| Crystal | Space group | System | Theory | Remark | Result |
|---|---|---|---|---|---|
| alpha-alumina | - | nearest-neighbor F_O–La_Al pair, charge 0, spin 1/2, about C1 symmetry, nucleus: O with 4 Al at 1.86 to 1.98 Å, 1.9 Å from the atom with the most spin | r2SCAN on HSE06 geometries | this charge is never the stable one; in a test radical the isotropic part was over 25% off the all-electron value | isotropic ¹⁷O hyperfine coupling a -59.8 MHz; axial ¹⁷O hyperfine coupling b (A∥ = a + 2b) -4.30 MHz |
| monoclinic hafnium oxide | P21/c, no. 14 | nearest-neighbor C_O–Ca_Hf pair, charge -1, spin 1/2, on the O site with 3 Hf at a mean 2.08 Å, about C1 symmetry, nucleus: O with 4 Hf at 2.11 to 2.23 Å, 2.69 Å from the atom with the most spin | r2SCAN on HSE06 geometries | in a test radical the isotropic part was over 25% off the all-electron value | isotropic ¹⁷O hyperfine coupling a -6.84 MHz; axial ¹⁷O hyperfine coupling b (A∥ = a + 2b) -2.15 MHz |
| monoclinic zirconia | - | nearest-neighbor C_O–Hf_Zr pair, charge +1, spin 1/2, on the O site with 3 Zr at a mean 2.09 Å, about C1 symmetry, nucleus: O with 3 Zr at 2.05 to 2.15 Å, 2.75 Å from the atom with the most spin | PBEsol on HSE06 geometries | - | isotropic ¹⁷O hyperfine coupling a -5.34 MHz; axial ¹⁷O hyperfine coupling b (A∥ = a + 2b) -4.06 MHz; net spin on the atom (in its Voronoi cell) 0.034 electrons |
| HZO (HfZrO4) | Pc, no. 7 | Y_Zr defect, polar orthorhombic phase, Hf and Zr in alternate (001) planes, charge 0, spin 1/2, about C1 symmetry, nucleus: O with 2 Hf at 2.08 to 2.12 Å and 1 Zr at 2.21 Å, 2.71 Å from the atom with the most spin | hybrid DFT (HSE06) | a lower, rearranged state exists | isotropic ¹⁷O hyperfine coupling a -7.91 MHz; axial ¹⁷O hyperfine coupling b (A∥ = a + 2b) -8.77 MHz; quadrupole coupling eQVzz/h of ¹⁷O 0.87 MHz; field-gradient asymmetry η 0.62; net spin on the atom (in its Voronoi cell) 0.050 electrons; net s spin on the atom (in its PAW sphere) 0.001 electrons |
| beta-Ga2O3 | C2/m | Cl on O's site next to Li on Ga's site, charge +1, spin 1, on the Ga site with 4 O at a mean 1.84 Å and the O site with 3 Ga at a mean 1.91 Å, about Cs symmetry, nucleus: O with 1 Li at 1.84 Å and 2 Ga at 1.89 to 1.99 Å, with the most spin, mean of 2 alike | DD-PBE0 on HSE06 geometries | - | isotropic ¹⁷O hyperfine coupling a -31.3 MHz; axial ¹⁷O hyperfine coupling b (A∥ = a + 2b) -61.2 MHz; quadrupole coupling eQVzz/h of ¹⁷O -12.0 MHz; net spin on the atom (in its Voronoi cell) 0.793 electrons |